Computed values

| Compound | Space group | Case | Theory | Nearest-neighbour distance of Ga in the bulk, charge state +1 [Å] | Löwdin atomic charge on Ga in the bulk (q = +1) [e] |
|---|---|---|---|---|---|
| silicon (Si) | Fd-3m | interstitial gallium atom at the Frank partial dislocation bounding an extrinsic stacking fault, Burgers vector 1/3⟨111⟩, line along ⟨110⟩, fault plane (111), core structure: 5/7 ring, with every atom fourfold, one defect per 15.4 Å of line | r2SCAN | 2.48 | -0.04 |